| Formula | Symmetry | System | Theory | Result |
|---|---|---|---|---|
| D022 Ga3Nb | - | - | DFT-PBE | lowest zone-centre optic mode frequency (negative when imaginary) 85.49 cm^-1 |
| In2SiGeO7 | Cm | - | MACE-MPA-0+D3(BJ) (machine-learned potential) | lowest zone-centre optic mode frequency (negative when imaginary) 96.71 cm^-1 |
| SiSn | No. 156 | - | DFT-PBEsol | lowest zone-centre optic mode frequency (negative when imaginary) 46.18 cm^-1 |
| ClLiO2Se2 | No. 44 | keeping the LiS2O2Cl lattice | PBE+D3(BJ) | lowest zone-centre optic mode frequency (negative when imaginary) -80.00 cm^-1 |
| Ge2O5Y2 | No. 164 | - | rev-vdW-DF2 | lowest zone-centre optic mode frequency (negative when imaginary) -189.9 cm^-1 |
| Se5Te | No. 5 | under an applied pressure of 1.5 GPa | PET-OMAD-S+D3(BJ) (machine-learned potential) | lowest zone-centre optic mode frequency (negative when imaginary) 46.87 cm^-1 |
| MnTi3 | No. 221 | - | SevenNet-0 (machine-learned potential) | lowest zone-centre optic mode frequency (negative when imaginary) 62.77 cm^-1 |
| PTa | No. 187 | under biaxial strain of +2.4% in the (0001) plane, other dimensions fixed | DFT-PBE | lowest zone-centre optic mode frequency (negative when imaginary) 301.6 cm^-1 |
| Al3As2Sb | No. 156 | -1.5% biaxial strain parallel to (0001) | DFT-PBE | lowest zone-centre optic mode frequency (negative when imaginary) 52.32 cm^-1 |
| CsMgBr3 | P63/mmc | - | DFT-PBE | lowest zone-centre optic mode frequency (negative when imaginary) 22.47 cm^-1; mean high-frequency relative permittivity 2.960; mean long-wavelength refractive index 1.720; refractive index difference ne − no 0.027 |
| TaNbW2S4Se4 | P-6m2 | -1.6% biaxial strain in the (0001) plane | PBE+D3(BJ) | lowest zone-centre optic mode frequency (negative when imaginary) 16.39 cm^-1 |
| AsBrCrLi | No. 156 | - | revPBE | lowest zone-centre optic mode frequency (negative when imaginary) 81.94 cm^-1 |
| HfN3Zr2 | No. 8 | - | PET-OMAD-S (machine-learned potential) | lowest zone-centre optic mode frequency (negative when imaginary) 125.6 cm^-1 |
| RbYS2 | R-3m | - | DFT-PBEsol | lowest zone-centre optic mode frequency (negative when imaginary) 78.32 cm^-1 |
| MoN2Nb | No. 164 | - | DFT-PBE | lowest zone-centre optic mode frequency (negative when imaginary) 187.9 cm^-1 |
| CoFeN2 | No. 115 | +1.6% biaxial strain parallel to (001) | DFT-PBEsol | lowest zone-centre optic mode frequency (negative when imaginary) 128.7 cm^-1 |
| AgTi2 | No. 139 | - | DFT-PBEsol | lowest zone-centre optic mode frequency (negative when imaginary) 131.3 cm^-1 |
| CdHgSeTe | No. 156 | - | PBE+D3(BJ) | lowest zone-centre optic mode frequency (negative when imaginary) 17.37 cm^-1 |
| HgMg2Te6Zn3 | No. 156 | - | PET-MAD-S 1.6 (machine-learned potential) | lowest zone-centre optic mode frequency (negative when imaginary) 19.14 cm^-1 |
| cubic NaO3Ta | - | uniaxial ε_[001] = +3%, ε⊥ = 0 | SevenNet-0+D3(BJ) (machine-learned potential) | lowest zone-centre optic mode frequency (negative when imaginary) -186.6 cm^-1 |
| NbO10TaV2 | No. 6 | -2.4% biaxial strain parallel to (100) | DFT-r2SCAN | lowest zone-centre optic mode frequency (negative when imaginary) 32.47 cm^-1; mean high-frequency relative permittivity 4.835; mean long-wavelength refractive index 2.199 |
| In2Al3P2As3 | R3m | at 4 GPa | DFT-r2SCAN | lowest zone-centre optic mode frequency (negative when imaginary) 39.08 cm^-1 |
| CaF4Mn | No. 140 | -2.4% biaxial strain parallel to (001) | DFT-PBE | lowest zone-centre optic mode frequency (negative when imaginary) -72.15 cm^-1 |
| hcp Ag | No. 194 | under biaxial strain of -3% in the (0001) plane, other dimensions fixed | EAM (force field) | lowest zone-centre optic mode frequency (negative when imaginary) 75.32 cm^-1 |
| O2Sn | No. 20 | - | DFT-r2SCAN | lowest zone-centre optic mode frequency (negative when imaginary) -61.67 cm^-1 |
| N5V4Zr | No. 139 | - | GFN1-xTB (tight binding) | lowest zone-centre optic mode frequency (negative when imaginary) -108.0 cm^-1 |
| niccolite (AsNi) | - | -2.4% biaxial strain parallel to (0001) | DFT (LDA) | lowest zone-centre optic mode frequency (negative when imaginary) 150.1 cm^-1 |
| CdHgSSe | No. 156 | - | DFT-PBEsol | lowest zone-centre optic mode frequency (negative when imaginary) 26.97 cm^-1 |
| S4SnZr | - | atomically thin sheet | PET-MAD-S 1.6+D3(BJ) (machine-learned potential) | lowest zone-centre optic mode frequency (negative when imaginary) 56.20 cm^-1 |
| BaCoS4Sn | No. 82 | - | SevenNet-0 (machine-learned potential) | lowest zone-centre optic mode frequency (negative when imaginary) -43.71 cm^-1 |
| BiGaO6Pb2 | No. 123 | - | PET-OMat-S (machine-learned potential) | lowest zone-centre optic mode frequency (negative when imaginary) -117.7 cm^-1 |
| WVN2 | P-3m1 | - | DFT-PBEsol | lowest zone-centre optic mode frequency (negative when imaginary) 209.4 cm^-1 |